Relaxed structures from a DFT study of interstitial Ti in GaAlSb2 (P-4m2)

They can include metastable forms and reference structures, such as a clean host or a free molecule. Learned potentials proposed many of the starting structures, and made any amorphous part.

A periodic cell (Al12Ga12Sb24Ti, charge +1, net moment 3 μB), relaxed in HSE06:
49
Lattice="-4.3383 -8.6766 -6.1288 4.3383 -8.6766 6.1288 -8.6766 4.3383 6.1288" pbc="T T T"
Al -6.507 -6.54 -3.062
Al -2.166 -10.931 -2.992
Al -2.149 -6.42 -2.997
Sb -6.456 -4.345 -1.565
Sb -2.167 -13.067 -1.477
Sb -6.517 -8.68 -1.518
Sb -2.161 -8.671 -1.539
Sb -2.16 -4.285 -1.478
Ga -8.604 -4.344 -0.077
Ga -4.347 -8.683 -0.008
Ga -4.337 -4.343 0.039
Sb 0.021 -15.166 1.545
Sb -4.331 -10.845 1.521
Sb 0.001 -10.838 1.521
Sb -8.691 -6.532 1.529
Sb -4.34 -6.523 1.526
Sb -0.004 -6.516 1.524
Ti -10.843 -4.338 1.471
Sb -8.679 -2.151 1.516
Sb -4.339 -2.173 1.542
Sb 0.003 -2.176 1.548
Al -6.505 -10.823 3.047
Al -2.168 -10.828 3.059
Al -6.51 -6.495 3.064
Al -2.171 -6.511 3.067
Al -6.512 -2.189 3.073
Al -2.175 -2.162 3.089
Sb -6.52 -13.016 4.541
Sb -6.514 -8.671 4.578
Sb -2.17 -8.675 4.601
Sb 2.118 -8.678 4.573
Sb -6.491 -4.344 4.599
Sb -2.167 -4.344 4.594
Sb -6.516 -0.013 4.586
Ga -8.645 -8.665 6.134
Ga -4.356 -8.665 6.102
Ga -0.022 -8.685 6.149
Ga 4.262 -8.675 6.071
Ga -8.65 -4.336 6.121
Ga -4.325 -4.345 6.132
Ga -0.021 -4.343 6.147
Ga -8.646 -0.004 6.144
Ga -4.364 -0.016 6.115
Sb -4.329 -6.518 7.645
Sb -4.336 -2.172 7.644
Sb 0.004 -6.514 7.657
Al -6.497 -6.511 9.175
Al -2.166 -6.537 9.185
Al -6.502 -2.165 9.177

A periodic cell (Al12Ga12Sb24Ti, charge +4), relaxed in HSE06:
49
Lattice="-4.3383 -8.6766 -6.1288 4.3383 -8.6766 6.1288 -8.6766 4.3383 6.1288" pbc="T T T"
Ti -4.351 -8.698 -3.108
Al -6.569 -6.452 -3.081
Sb -2.204 -13.064 -1.54
Sb -6.526 -8.68 -1.512
Sb -2.148 -8.704 -1.521
Sb -6.5 -4.339 -1.526
Sb -2.214 -4.333 -1.529
Ga -4.358 -4.356 0.014
Ga -8.675 -4.345 -0.023
Ga -4.333 -8.704 0.101
Sb 0.009 -15.17 1.494
Sb -4.334 -10.899 1.524
Sb -8.645 -6.497 1.502
Sb -4.345 -6.508 1.526
Sb -8.653 -2.196 1.494
Sb -4.359 -2.171 1.497
Sb -0.013 -2.223 1.491
Sb -0.014 -10.881 1.571
Sb -0.016 -6.526 1.563
Al -6.508 -10.861 3.048
Al -10.789 -6.591 3.039
Al -6.51 -2.203 3.049
Al -10.771 -2.135 3.05
Al -2.193 -10.847 3.077
Al -6.507 -6.561 3.069
Al -2.196 -6.54 3.075
Al -2.245 -2.25 3.062
Sb -6.49 -0.001 4.529
Sb -6.476 -13.031 4.573
Sb -6.456 -8.724 4.588
Sb -2.176 -8.695 4.598
Sb 2.132 -8.698 4.583
Sb -6.479 -4.371 4.552
Sb -2.168 -4.375 4.602
Ga -8.66 -8.528 5.979
Ga -8.668 -0.191 5.987
Ga -4.317 -8.687 6.137
Ga -0.022 -8.691 6.112
Ga -4.34 -4.385 6.112
Ga -0.015 -4.361 6.128
Ga -8.501 -4.368 6.212
Ga -4.491 -0.037 6.228
Sb -4.327 -6.529 7.633
Sb -0.009 -6.534 7.621
Sb -4.314 -2.234 7.635
Al -6.466 -6.52 9.169
Al -2.173 -6.498 9.155
Al -6.472 -2.199 9.165
Ga -4.334 -4.357 12.116

A periodic cell (Al12Ga12Sb24Ti, charge -2), relaxed in HSE06:
49
Lattice="-4.3383 -8.6766 -6.1288 4.3383 -8.6766 6.1288 -8.6766 4.3383 6.1288" pbc="T T T"
Al -6.486 -6.51 -3.062
Al -2.169 -6.463 -3.054
Al -2.225 -10.862 -3.033
Sb -6.484 -8.689 -1.555
Sb -2.182 -12.998 -1.5
Sb -2.129 -8.652 -1.542
Sb -6.518 -4.358 -1.502
Sb -2.152 -4.351 -1.488
Ga -4.335 -13.029 0.047
Ga -4.301 -8.684 -0.031
Ga -4.328 -4.353 0.037
Ga -8.68 -4.34 -0.002
Ti -10.839 -4.333 1.417
Sb -4.348 -10.826 1.534
Sb -4.366 -6.532 1.543
Sb 0.023 -6.52 1.53
Sb -0.023 -2.224 1.529
Sb -8.715 -2.069 1.52
Sb 0.01 -15.087 1.553
Sb 0.009 -10.825 1.555
Sb -8.757 -6.614 1.574
Sb -4.351 -2.179 1.552
Al -6.525 -10.848 3.047
Al -2.181 -10.855 3.084
Al -6.567 -6.511 3.059
Al -2.161 -6.506 3.053
Al -6.561 -2.161 3.058
Al -2.152 -2.194 3.074
Sb -6.514 -13.032 4.464
Sb -6.526 -8.685 4.573
Sb -2.141 -8.669 4.595
Sb 2.219 -8.679 4.594
Sb -2.168 -4.352 4.615
Sb -6.495 -4.336 4.583
Sb -6.506 -0.004 4.582
Ga -8.64 -12.998 6.127
Ga -4.352 -8.667 6.08
Ga 0.043 -8.7 6.126
Ga -8.664 -8.639 6.143
Ga -8.645 -4.339 6.143
Ga -4.335 0.008 6.093
Ga -4.332 -4.349 6.154
Ga -8.638 -0.01 6.151
Sb -4.347 -6.538 7.63
Sb -4.344 -2.151 7.619
Sb 0.003 -6.553 7.664
Al -6.483 -6.538 9.213
Al -2.177 -6.537 9.164
Al -6.482 -2.14 9.201

A periodic cell (Al12Ga12Sb24Ti, charge -2), relaxed in HSE06:
49
Lattice="-4.3383 -8.6766 -6.1288 4.3383 -8.6766 6.1288 -8.6766 4.3383 6.1288" pbc="T T T"
Al -6.483 -6.521 -3.079
Al -2.218 -10.937 -3.017
Al -2.146 -6.401 -3.012
Sb -6.483 -8.676 -1.562
Sb -2.125 -8.678 -1.587
Sb -2.178 -13.058 -1.472
Sb -6.501 -4.35 -1.544
Sb -2.157 -4.302 -1.451
Ga -4.295 -8.672 -0.04
Ga -8.659 -4.327 -0.022
Ga -4.349 -4.339 0.043
Ga -4.352 -13.034 0.051
Ti -10.845 -4.337 1.425
Sb 0.039 -15.13 1.549
Sb -4.33 -10.823 1.508
Sb -4.364 -6.526 1.537
Sb 0.007 -6.515 1.526
Sb -8.698 -2.086 1.546
Sb -0.01 -10.815 1.553
Sb -8.757 -6.58 1.568
Sb -4.359 -2.176 1.56
Sb -0.026 -2.22 1.561
Al -6.507 -10.829 3.027
Al 2.173 -10.862 3.072
Al -2.177 -10.836 3.074
Al -6.557 -6.496 3.054
Al -2.168 -6.517 3.062
Al -6.535 -2.158 3.076
Al -2.175 -2.187 3.094
Sb -6.512 -13.014 4.45
Sb -6.519 -8.678 4.554
Sb -2.144 -8.678 4.618
Sb 2.197 -8.676 4.561
Sb -2.18 -4.357 4.614
Sb -6.511 -4.337 4.574
Sb -6.492 0.002 4.594
Ga -4.359 -8.676 6.09
Ga 0.052 -8.702 6.143
Ga -4.352 -4.351 6.142
Ga -8.65 -4.334 6.142
Ga -4.321 -0.009 6.119
Ga -8.639 -8.639 6.152
Ga -8.62 -0.001 6.168
Sb -4.364 -6.539 7.627
Sb -4.345 -2.183 7.631
Sb -0.004 -6.543 7.67
Al -2.192 -6.54 9.161
Al -6.484 -2.154 9.18
Ga -4.33 -4.343 12.22

A periodic cell (Al12Ga12Sb24Ti, charge -1, net moment 1 μB), relaxed in HSE06:
49
Lattice="-4.3383 -8.6766 -6.1288 4.3383 -8.6766 6.1288 -8.6766 4.3383 6.1288" pbc="T T T"
Al -6.499 -6.513 -3.056
Al -2.179 -10.958 -3.017
Al -2.153 -6.38 -3.03
Sb -2.119 -8.66 -1.629
Sb -6.505 -8.675 -1.528
Sb -6.498 -4.341 -1.523
Sb -2.159 -13.054 -1.449
Sb -2.159 -4.301 -1.44
Ga -4.287 -8.688 -0.058
Ga -8.681 -4.317 -0.061
Ga -4.348 -13.024 0.048
Ga -4.345 -4.34 0.059
Ti -10.838 -4.336 1.406
Sb -4.331 -10.818 1.517
Sb 0.008 -10.824 1.53
Sb -8.733 -6.576 1.535
Sb -4.352 -6.542 1.522
Sb 0.012 -6.535 1.533
Sb -8.712 -2.079 1.539
Sb 0.025 -15.124 1.567
Sb -4.356 -2.165 1.559
Sb -0.005 -2.231 1.591
Al -6.515 -10.819 3.018
Al -6.545 -6.505 3.044
Al -2.17 -10.842 3.069
Al -2.169 -6.507 3.06
Al -6.549 -2.162 3.076
Al -2.177 -2.178 3.099
Sb -6.536 -13.01 4.426
Sb -6.523 -8.676 4.564
Sb -2.155 -8.674 4.597
Sb 2.192 -8.692 4.605
Sb -2.172 -4.35 4.615
Sb -6.487 -4.341 4.58
Sb -6.519 0.002 4.59
Ga -4.361 -8.67 6.083
Ga 0.018 -8.693 6.133
Ga -8.649 -4.336 6.113
Ga -4.36 -0.007 6.107
Ga -8.663 4.316 6.12
Ga -8.632 -8.66 6.163
Ga -4.333 -4.355 6.157
Ga -8.634 -0.01 6.18
Sb -4.35 -6.541 7.632
Sb -4.353 -2.162 7.625
Sb 0.001 -6.539 7.662
Al -6.49 -6.528 9.203
Al -2.182 -6.54 9.163
Al -6.489 -2.167 9.211

A periodic cell (Al12Ga12Sb24Ti, charge +3, net moment 1 μB), relaxed in HSE06:
49
Lattice="-4.3383 -8.6766 -6.1288 4.3383 -8.6766 6.1288 -8.6766 4.3383 6.1288" pbc="T T T"
Al -6.52 -6.556 -3.076
Al -2.198 -10.958 -2.977
Al -2.167 -6.385 -2.982
Sb -6.411 -4.344 -1.6
Sb -2.163 -13.09 -1.454
Sb -6.53 -8.678 -1.507
Sb -2.164 -8.667 -1.525
Sb -2.155 -4.254 -1.457
Ga -8.545 -4.361 -0.133
Ga -4.367 -8.682 -0.014
Ga -4.336 -4.344 0.04
Sb 0.017 -15.175 1.539
Sb -4.335 -10.849 1.521
Sb -0.003 -10.838 1.525
Sb -8.704 -6.505 1.523
Sb -4.345 -6.524 1.524
Sb -0.015 -6.524 1.531
Ti -10.821 -4.32 1.54
Sb -8.681 -2.191 1.502
Sb -4.346 -2.165 1.539
Sb -0.006 -2.177 1.546
Al -2.172 -10.811 3.04
Al -6.501 -10.812 3.052
Al -6.509 -6.483 3.061
Al -2.182 -6.519 3.061
Al -6.507 -2.202 3.073
Al -2.194 -2.153 3.087
Sb -6.495 -13.011 4.586
Sb -6.51 -8.66 4.582
Sb -2.175 -8.675 4.608
Sb 2.106 -8.67 4.573
Sb -6.477 -4.345 4.611
Sb -2.168 -4.344 4.584
Sb -6.52 -0.022 4.589
Ga -8.632 -8.656 6.122
Ga -4.353 -8.666 6.099
Ga -0.029 -8.676 6.144
Ga 4.247 -8.691 6.062
Ga -4.31 -4.35 6.123
Ga -8.631 -4.34 6.113
Ga -0.037 -4.337 6.13
Ga -8.636 -0.027 6.138
Ga -4.376 -0.026 6.115
Sb -4.319 -6.515 7.66
Sb -0.004 -6.501 7.66
Sb -4.329 -2.182 7.656
Al -6.494 -6.499 9.155
Al -2.164 -6.537 9.197
Al -6.502 -2.166 9.154

A periodic cell (Al12Ga12Sb24Ti, net moment 4 μB), relaxed in HSE06 with forces of up to 0.12 eV/Å left:
49
Lattice="-4.3383 -8.6766 -6.1288 4.3383 -8.6766 6.1288 -8.6766 4.3383 6.1288" pbc="T T T"
Al -6.499 -6.552 -3.056
Al -2.164 -10.894 -2.976
Al -2.161 -6.447 -2.983
Sb -6.442 -4.34 -1.58
Sb -2.175 -13.07 -1.487
Sb -6.488 -8.677 -1.496
Sb -2.155 -8.665 -1.521
Sb -2.16 -4.279 -1.483
Ga -8.594 -4.354 -0.083
Ga -4.313 -8.681 0.038
Ga 0.015 -8.662 0.025
Ga -4.333 -4.329 0.041
Ti -10.842 -4.337 1.425
Sb 0.02 -15.179 1.546
Sb -4.338 -10.871 1.527
Sb 0.008 -10.846 1.505
Sb -8.702 -6.533 1.524
Sb -4.35 -6.496 1.537
Sb -0.005 -6.485 1.526
Sb -8.694 -2.156 1.512
Sb -4.34 -2.176 1.556
Sb 0.007 -2.162 1.552
Al -6.516 -10.839 3.042
Al -2.157 -10.825 3.045
Al -6.527 -6.489 3.065
Al -2.17 -6.506 3.067
Al -6.527 -2.194 3.071
Al -2.166 -2.147 3.098
Sb -6.513 -13.022 4.539
Sb -6.514 -8.677 4.568
Sb -2.151 -8.675 4.592
Sb 2.118 -8.682 4.556
Sb -6.516 -4.346 4.605
Sb -2.173 -4.34 4.594
Sb -6.513 -0.01 4.577
Ga -8.65 -8.681 6.129
Ga -4.343 -8.672 6.096
Ga 4.255 -8.671 6.064
Ga -4.34 -4.351 6.12
Ga -0.025 -4.356 6.147
Ga -8.642 0.021 6.144
Ga -4.351 -0.025 6.119
Ga -0.002 -8.688 6.158
Sb -4.338 -6.516 7.634
Sb -4.349 -2.195 7.641
Sb 0.008 -6.511 7.66
Al -6.503 -6.513 9.174
Al -2.171 -6.533 9.173
Al -6.509 -2.168 9.182

A periodic cell (Al12Ga12Sb24Ti, net moment 2 μB), relaxed in HSE06:
49
Lattice="-4.3383 -8.6766 -6.1288 4.3383 -8.6766 6.1288 -8.6766 4.3383 6.1288" pbc="T T T"
Al -6.506 -6.522 -3.05
Al -2.181 -10.939 -2.999
Al -2.149 -6.406 -3.013
Sb -2.143 -8.664 -1.595
Sb -2.173 -13.062 -1.471
Sb -6.51 -8.671 -1.518
Sb -6.49 -4.337 -1.539
Sb -2.176 -4.294 -1.473
Ga -8.674 -4.325 -0.099
Ga -4.311 -8.686 -0.03
Ga -4.349 -4.344 0.05
Sb -4.324 -10.829 1.521
Sb 0.006 -10.84 1.518
Sb -8.706 -6.518 1.548
Sb -4.343 -6.53 1.531
Sb 0.002 -6.509 1.526
Ti -10.859 -4.337 1.456
Sb -4.346 -2.169 1.547
Sb -8.685 -2.146 1.549
Sb 0.013 -15.153 1.57
Sb -0.019 -2.205 1.605
Al -6.503 -10.81 3.02
Al -2.163 -10.837 3.06
Al -6.517 -6.498 3.066
Al -2.166 -6.506 3.065
Al -6.516 -2.178 3.088
Al -2.188 -2.17 3.11
Sb -6.528 -13.011 4.43
Sb -6.519 -8.678 4.578
Sb -2.148 -8.678 4.59
Sb 2.182 -8.686 4.59
Sb -6.489 -4.345 4.609
Sb -2.175 -4.348 4.609
Sb -6.514 0.001 4.592
Ga -8.65 -8.681 6.141
Ga -4.345 -8.699 6.087
Ga 0.014 -8.689 6.133
Ga -8.662 -4.33 6.118
Ga -8.656 0.017 6.149
Ga -4.356 0.013 6.117
Ga -4.328 -4.354 6.156
Ga -0.02 -4.343 6.163
Sb -4.344 -6.549 7.635
Sb -4.345 -2.157 7.637
Sb 0.013 -6.532 7.656
Al -6.494 -6.516 9.179
Al -2.17 -6.549 9.155
Al -6.498 -2.169 9.188
Ga -4.335 -4.36 12.214

A periodic cell (Al12Ga12Sb24Ti, charge +2, net moment 2 μB), relaxed in DD-RSH-CAM:
49
Lattice="-4.3383 -8.6766 -6.1288 4.3383 -8.6766 6.1288 -8.6766 4.3383 6.1288" pbc="T T T"
Al -6.512 -6.564 -3.073
Al -2.185 -10.947 -2.963
Al -2.152 -6.413 -2.975
Sb -6.395 -4.347 -1.63
Sb -2.16 -13.093 -1.474
Sb -6.531 -8.681 -1.513
Sb -2.172 -8.675 -1.528
Sb -2.153 -4.265 -1.483
Ga -8.505 -4.339 -0.112
Ga -4.375 -8.683 0.007
Ga -4.33 -4.346 0.04
Sb 0.023 -15.183 1.534
Sb -4.336 -10.854 1.527
Sb -0.002 -10.836 1.521
Sb -8.694 -6.501 1.522
Sb -4.345 -6.521 1.529
Sb -0.019 -6.521 1.531
Ti -10.836 -4.343 1.479
Sb -8.674 -2.178 1.505
Sb -4.341 -2.17 1.537
Sb -0.009 -2.17 1.548
Al -2.169 -10.81 3.043
Al -6.499 -10.824 3.066
Al -6.508 -6.485 3.068
Al -2.182 -6.515 3.07
Al -6.502 -2.197 3.075
Al -2.195 -2.158 3.096
Sb 2.075 -8.676 4.54
Sb -6.499 -13.016 4.598
Sb -6.507 -8.664 4.574
Sb -2.179 -8.676 4.597
Sb -6.481 -4.342 4.599
Sb -2.165 -4.345 4.579
Sb -6.517 -0.018 4.582
Ga -8.633 -8.657 6.129
Ga 4.193 -8.684 6.06
Ga -4.353 -8.649 6.11
Ga -8.636 -4.336 6.121
Ga -4.312 -4.34 6.131
Ga -0.027 -4.339 6.139
Ga -8.643 -0.019 6.141
Ga -4.375 -0.022 6.129
Ga -0.04 -8.676 6.156
Sb -4.316 -6.503 7.664
Sb 0.002 -6.501 7.662
Sb -4.327 -2.177 7.664
Al -6.498 -6.507 9.159
Al -2.157 -6.532 9.204
Al -6.507 -2.166 9.158

A periodic cell (Al12Ga12Sb24Ti, charge +1, net moment 3 μB), relaxed in DD-RSH-CAM:
49
Lattice="-4.3383 -8.6766 -6.1288 4.3383 -8.6766 6.1288 -8.6766 4.3383 6.1288" pbc="T T T"
Al -6.506 -6.541 -3.063
Al -2.166 -10.933 -2.989
Al -2.148 -6.417 -2.995
Sb -6.45 -4.344 -1.576
Sb -2.167 -13.071 -1.479
Sb -6.517 -8.68 -1.523
Sb -2.16 -8.671 -1.545
Sb -2.16 -4.281 -1.482
Ga -8.599 -4.343 -0.082
Ga -4.346 -8.684 -0.008
Ga -4.337 -4.344 0.041
Sb -4.331 -10.845 1.527
Sb 0 -10.839 1.526
Sb -8.691 -6.528 1.534
Sb -4.339 -6.525 1.533
Sb -0.006 -6.514 1.53
Ti -10.843 -4.338 1.475
Sb -8.678 -2.155 1.522
Sb -4.339 -2.172 1.548
Sb 0.02 -15.17 1.55
Sb 0.002 -2.173 1.556
Al -6.505 -10.823 3.048
Al -2.168 -10.827 3.057
Al -6.51 -6.494 3.062
Al -2.171 -6.511 3.067
Al -6.511 -2.19 3.073
Al -2.176 -2.161 3.09
Sb -6.52 -13.016 4.538
Sb -6.514 -8.67 4.571
Sb -2.171 -8.675 4.595
Sb 2.112 -8.678 4.562
Sb -6.491 -4.344 4.594
Sb -2.167 -4.344 4.587
Sb -6.516 -0.013 4.579
Ga -8.644 -8.668 6.135
Ga -4.355 -8.668 6.103
Ga -0.023 -8.684 6.149
Ga 4.256 -8.675 6.067
Ga -8.65 -4.336 6.122
Ga -4.324 -4.345 6.131
Ga -0.022 -4.343 6.149
Ga -8.645 -0.001 6.145
Ga -4.363 -0.014 6.116
Sb -4.335 -2.172 7.65
Sb -4.329 -6.519 7.65
Sb 0.003 -6.514 7.664
Al -6.497 -6.51 9.173
Al -2.167 -6.536 9.186
Al -6.503 -2.164 9.174

A periodic cell (Al12Ga12Sb24Ti, charge +4), relaxed in DD-RSH-CAM:
49
Lattice="-4.3383 -8.6766 -6.1288 4.3383 -8.6766 6.1288 -8.6766 4.3383 6.1288" pbc="T T T"
Ti -4.35 -8.698 -3.108
Al -6.565 -6.454 -3.081
Sb -2.206 -13.065 -1.548
Sb -6.53 -8.679 -1.514
Sb -2.142 -8.704 -1.523
Sb -6.498 -4.34 -1.532
Sb -2.215 -4.333 -1.534
Ga -4.358 -4.356 0.016
Ga -8.674 -4.345 -0.025
Ga -4.332 -8.704 0.1
Sb 0.009 -15.166 1.496
Sb -4.335 -10.899 1.53
Sb -8.646 -6.495 1.509
Sb -4.347 -6.509 1.532
Sb -8.654 -2.198 1.502
Sb -4.358 -2.169 1.504
Sb -0.013 -2.226 1.493
Sb -0.016 -10.884 1.58
Sb -0.018 -6.524 1.571
Al -6.508 -10.861 3.047
Al -10.792 -6.589 3.039
Al -6.51 -2.203 3.05
Al -2.195 -10.847 3.077
Al -6.508 -6.564 3.07
Al -2.199 -6.539 3.076
Al -2.242 -2.247 3.063
Al -10.773 -2.136 3.051
Sb -6.483 -4.373 4.544
Sb -6.485 0.002 4.521
Sb -6.476 -13.03 4.567
Sb -6.453 -8.726 4.584
Sb -2.176 -8.695 4.592
Sb 2.131 -8.697 4.576
Sb -2.168 -4.373 4.597
Ga -8.66 -8.529 5.977
Ga -8.665 -0.19 5.985
Ga -4.316 -8.688 6.14
Ga -0.022 -8.691 6.111
Ga -4.342 -4.385 6.108
Ga -0.015 -4.362 6.128
Ga -8.503 -4.369 6.214
Ga -4.489 -0.037 6.229
Sb -4.327 -6.527 7.639
Sb -0.008 -6.536 7.628
Sb -4.312 -2.236 7.639
Al -6.466 -6.52 9.169
Al -2.172 -6.496 9.153
Al -6.471 -2.199 9.162
Ga -4.335 -4.357 12.114

A periodic cell (Al12Ga12Sb24Ti, charge -2), relaxed in DD-RSH-CAM:
49
Lattice="-4.3383 -8.6766 -6.1288 4.3383 -8.6766 6.1288 -8.6766 4.3383 6.1288" pbc="T T T"
Al -6.488 -6.514 -3.064
Al -2.168 -6.459 -3.051
Al -2.229 -10.864 -3.029
Sb -6.486 -8.689 -1.562
Sb -2.181 -13.001 -1.504
Sb -2.13 -8.651 -1.549
Sb -6.508 -4.36 -1.514
Sb -2.149 -4.349 -1.491
Ga -4.303 -8.684 -0.032
Ga -4.325 -4.355 0.041
Ga -8.666 -4.342 -0.002
Ga -4.334 -13.028 0.052
Ti -10.838 -4.332 1.428
Sb -4.351 -10.823 1.541
Sb -4.366 -6.535 1.549
Sb 0.02 -6.518 1.534
Sb -0.027 -2.214 1.534
Sb -8.717 -2.076 1.521
Sb 0.01 -15.094 1.556
Sb 0.008 -10.828 1.562
Sb -8.762 -6.609 1.577
Sb -4.353 -2.18 1.558
Al -6.524 -10.85 3.051
Al -2.182 -10.854 3.083
Al -6.568 -6.506 3.055
Al -2.162 -6.505 3.052
Al -6.562 -2.167 3.056
Al -2.156 -2.194 3.075
Sb -6.509 -13.032 4.475
Sb -6.53 -8.681 4.562
Sb -2.141 -8.668 4.587
Sb 2.214 -8.678 4.581
Sb -2.164 -4.352 4.609
Sb -6.49 -4.337 4.578
Sb -6.507 -0.006 4.571
Ga -8.647 -12.997 6.125
Ga -4.354 -8.668 6.076
Ga 0.041 -8.7 6.126
Ga -8.662 -8.641 6.143
Ga -8.643 -4.34 6.142
Ga -4.336 0.009 6.091
Ga -4.327 -4.348 6.156
Ga -8.634 -0.006 6.153
Sb -4.346 -6.54 7.635
Sb -4.343 -2.147 7.626
Sb 0 -6.554 7.671
Al -6.482 -6.541 9.211
Al -2.178 -6.535 9.167
Al -6.484 -2.137 9.198

A periodic cell (Al12Ga12Sb24Ti, charge -2), relaxed in DD-RSH-CAM:
49
Lattice="-4.3383 -8.6766 -6.1288 4.3383 -8.6766 6.1288 -8.6766 4.3383 6.1288" pbc="T T T"
Al -6.488 -6.528 -3.077
Al -2.216 -10.939 -3.002
Al -2.149 -6.398 -3.01
Sb -6.487 -8.675 -1.553
Sb -2.122 -8.665 -1.596
Sb -6.48 -4.348 -1.566
Sb -2.178 -13.061 -1.474
Sb -2.145 -4.297 -1.458
Ga -8.664 -8.677 -0.009
Ga -4.289 -8.682 -0.038
Ga -8.636 -4.333 -0.039
Ga -4.339 -4.342 0.047
Ga -4.353 -13.034 0.058
Ti -10.848 -4.337 1.444
Sb 0.031 -15.144 1.548
Sb -4.339 -10.825 1.523
Sb -0.007 -10.821 1.549
Sb -4.363 -6.532 1.535
Sb -0.003 -6.515 1.529
Sb -8.699 -2.111 1.54
Sb -8.75 -6.562 1.566
Sb -4.359 -2.178 1.57
Sb -0.03 -2.194 1.571
Al -6.513 -10.831 3.038
Al -2.176 -10.833 3.066
Al -6.55 -6.494 3.053
Al -2.173 -6.514 3.061
Al -6.539 -2.162 3.076
Al -2.181 -2.186 3.104
Sb -6.512 -13.016 4.465
Sb -6.519 -8.675 4.55
Sb 2.175 -8.679 4.54
Sb -2.145 -8.677 4.601
Sb -2.177 -4.357 4.609
Sb -6.5 -4.336 4.568
Sb -6.494 0.002 4.582
Ga -4.353 -8.681 6.09
Ga 0.042 -8.705 6.144
Ga -8.643 -4.334 6.139
Ga -4.345 -4.349 6.149
Ga -8.638 -8.65 6.152
Ga -8.613 0.011 6.176
Sb -4.358 -6.54 7.634
Sb -4.348 -2.171 7.641
Sb -0.006 -6.546 7.674
Al -6.501 -6.529 9.192
Al -2.19 -6.537 9.167
Al -6.495 -2.151 9.179
Ga -4.352 -4.34 12.206

A periodic cell (Al12Ga12Sb24Ti, charge -1, net moment 1 μB), relaxed in DD-RSH-CAM with forces of up to 0.11 eV/Å left:
49
Lattice="-4.3383 -8.6766 -6.1288 4.3383 -8.6766 6.1288 -8.6766 4.3383 6.1288" pbc="T T T"
Al -6.503 -6.518 -3.056
Al -2.178 -10.962 -3.005
Al -2.152 -6.376 -3.019
Sb -2.119 -8.66 -1.632
Sb -2.161 -13.062 -1.451
Sb -6.503 -8.674 -1.531
Sb -6.482 -4.34 -1.542
Sb -2.16 -4.293 -1.442
Ga -4.285 -8.69 -0.054
Ga -8.665 -4.318 -0.074
Ga -4.351 -13.022 0.053
Ga -4.345 -4.343 0.065
Ti -10.837 -4.336 1.418
Sb -4.333 -10.817 1.526
Sb 0.007 -10.828 1.533
Sb -8.731 -6.563 1.538
Sb -4.352 -6.546 1.528
Sb 0.006 -6.531 1.537
Sb -8.71 -2.094 1.541
Sb 0.022 -15.136 1.571
Sb -4.358 -2.163 1.562
Sb -0.009 -2.218 1.6
Al -6.515 -10.816 3.019
Al -6.541 -6.502 3.044
Al -2.17 -10.839 3.065
Al -2.172 -6.506 3.061
Al -6.546 -2.168 3.078
Al -2.183 -2.177 3.102
Sb -6.536 -13.008 4.43
Sb -6.523 -8.674 4.555
Sb -2.154 -8.673 4.587
Sb 2.181 -8.691 4.587
Sb -2.17 -4.35 4.608
Sb -6.485 -4.343 4.577
Sb -6.52 0.001 4.581
Ga -4.358 -8.675 6.081
Ga 0.016 -8.691 6.134
Ga -8.648 -4.335 6.115
Ga -4.359 -0.003 6.106
Ga -8.678 4.314 6.112
Ga -8.63 -8.665 6.162
Ga -4.329 -4.355 6.158
Ga -8.632 -0.004 6.182
Sb -4.349 -6.543 7.636
Sb -4.353 -2.159 7.63
Sb -0.001 -6.539 7.669
Al -6.491 -6.528 9.198
Al -2.183 -6.539 9.166
Al -6.493 -2.165 9.205

A periodic cell (Al12Ga12Sb24Ti, charge +3, net moment 1 μB), relaxed in DD-RSH-CAM:
49
Lattice="-4.3383 -8.6766 -6.1288 4.3383 -8.6766 6.1288 -8.6766 4.3383 6.1288" pbc="T T T"
Al -6.516 -6.557 -3.08
Al -2.193 -10.96 -2.968
Al -2.168 -6.384 -2.975
Sb -6.397 -4.344 -1.616
Sb -2.162 -13.096 -1.459
Sb -6.53 -8.678 -1.512
Sb -2.162 -8.668 -1.524
Sb -2.152 -4.25 -1.463
Ga -8.529 -4.36 -0.14
Ga -4.365 -8.682 -0.015
Ga -4.332 -4.344 0.038
Sb 0.018 -15.178 1.543
Sb -4.337 -10.848 1.53
Sb -0.001 -10.839 1.531
Sb -8.701 -6.506 1.528
Sb -4.346 -6.524 1.533
Sb -0.016 -6.523 1.538
Ti -10.822 -4.324 1.534
Sb -8.681 -2.191 1.51
Sb -4.347 -2.166 1.547
Sb -0.005 -2.172 1.553
Al -2.17 -10.81 3.036
Al -6.503 -10.815 3.054
Al -6.511 -6.484 3.058
Al -2.182 -6.519 3.06
Al -6.509 -2.2 3.071
Al -2.193 -2.152 3.084
Sb -6.496 -13.012 4.586
Sb -6.509 -8.659 4.579
Sb -2.178 -8.676 4.604
Sb 2.091 -8.669 4.557
Sb -6.48 -4.345 4.606
Sb -2.167 -4.343 4.578
Sb -6.52 -0.022 4.585
Ga -8.632 -8.659 6.124
Ga -4.354 -8.667 6.103
Ga -0.033 -8.675 6.143
Ga 4.23 -8.689 6.051
Ga -4.31 -4.35 6.121
Ga -8.633 -4.34 6.115
Ga -0.035 -4.338 6.13
Ga -8.637 -0.023 6.14
Ga -4.375 -0.025 6.115
Sb -4.319 -6.514 7.666
Sb -0.006 -6.502 7.67
Sb -4.329 -2.182 7.663
Al -6.495 -6.499 9.154
Al -2.165 -6.535 9.198
Al -6.504 -2.165 9.152
